Simulation summary

reaction C6H6* → cyclo[CCHCHCHCHCH]* + H* on Ru/Si-terminated CsCl-type RuSi(110) | harmonic transition-state theory on RPBE//rev-vdW-DF2 (remark: the barrier may be too low, as DFT didn't follow the whole path; the reactant is unbound in this method, so this means little) | log10 of the forward rate constant in s⁻¹ (200 °C) 5.8 | log10 of the forward rate constant in s⁻¹ (300 °C) 7.2 | log10 of the forward rate constant in s⁻¹ (400 °C) 8.2
amorphous HfO2 with 6.7 OH per nm², reaction C3H9Si* + H2O → C3H10OSi + H* at a full inhibitor layer of hexamethyldisilazane (bound by SiMe3(NHSiMe3) + H* → SiC3H9* + SiC3H11N; 2.5 per nm²), 1.19 nm² cell | rev-vdW-DF2//r2SCAN+rVV10 (remark: r2SCAN+rVV10 missed its lab check on layers' densities and losses; one patch of a glass that a learned potential made) | activation barrier (from the adsorbed state) 2.04 eV | transition-state energy (relative to the separated reactants) 1.18 eV | reaction energy (from the separated reactants to the adsorbed products) -0.26 eV | reaction energy (from the separated reactants to the separated products) 0.40 eV | desorption energy of the gaseous product 0.67 eV
gas-phase reaction HfCl4 + HF → HfFCl3 + HCl | transition-state theory on r2SCAN-D4//PBE0-D3(BJ) (remark: not checked against measurements; the reactants first form a complex; the barrier from the reactants' complex may be much higher) | log10 of the rate per molecule in s⁻¹ under 100 Pa of the co-reactant (200 °C) 4.6 | log10 of the rate per molecule in s⁻¹ under 100 Pa of the co-reactant (300 °C) 4.4 | log10 of the rate per molecule in s⁻¹ under 100 Pa of the co-reactant (400 °C) 4.3
non-crystalline Al2O3 with 7.2 surface OH groups per square nanometer, reaction C6H15OSi* + H* → C6H16OSi at a full inhibitor layer of butyl(dimethylamino)dimethylsilane (bound by SiMe2(nBu)(NMe2) + H* → SiC6H15* + C2H7N; 2.7 per nm²), 1.11 nm² supercell | transition-state theory on optB88-vdW//r2SCAN+rVV10 (remark: r2SCAN+rVV10 missed its lab check on layers' densities and losses; one patch of a glass that a learned potential made; the slab has a lower form) | Arrhenius activation energy of the forward reaction (250 °C) 0.26 eV | log10 of the rate constant of the forward reaction in s⁻¹ (250 °C) 10.4 | log10 of the reverse rate constant in s⁻¹ (250 °C) 12.1 | Arrhenius activation energy of desorption of the gaseous product (250 °C) 1.33 eV | log10 of the rate constant of desorption of the gaseous product in s⁻¹ (250 °C) 6.5
clean Ir(111) surface, surface Ir atom (bonded to 9 Ir, and to O of the adsorbate; 0.1 Å above the adsorbate-free surface's top heavy atom) beside reacted MoOCl4 (split into Cl3MoO (on Ir) and Cl (on Ir)), coverage 0.98 × 10¹⁴ cm⁻² | r2SCAN ΔSCF on r2SCAN+rVV10 geometries (remark: its lab check passed, but had no case like this; other products may be lower) | core-level Ir 4f7/2 binding energy (from the Fermi level, calibrated to one measured line) 60.75 eV | core-level Ir 4f7/2 binding-energy shift (relative to the substrate's own line) -0.06 eV | initial-state part of the Ir 4f7/2 shift (relative to the substrate's own line) -0.10 eV | final-state (screening) part of the Ir 4f7/2 shift (relative to the substrate's own line) 0.04 eV
bixbyite In2O3, H-Al pair (H(i)–Al(In)), C1 geometry, q = +1 | PBEsol at r2SCAN's lattice | bond length H-O (at the defect) 1.001 Å | distance H···O (to the nearest acceptor that the defect's H faces) 1.809 Å | mean distance from Al to 2 O neighbours (for the defect's Al) 1.935 Å
rocksalt-structured GaN with 33.3% of its cation sites taken by Ca and 16.7% by Ta, 0 GPa, Ga24Ca16Ta8N48 quasirandom supercell, single configuration | r2SCAN+rVV10 (remark: this method missed its lab check) | energy relative to the wurtzite phase 93.7 meV per formula unit
4H-SiC(0001) that is otherwise covered with H, reaction SiH2(g) → SiH2* (addition to dangling bonds; the Si atom bridges the two sites) at two neighbouring top atoms (bare Si and bare Si), 0.98 nm² surface cell | r2SCAN+rVV10 (remark: a structure isn't fully relaxed; its electronic state is in doubt) | zero-point correction to the reaction energy (from the separated reactants to the product) 0.18 eV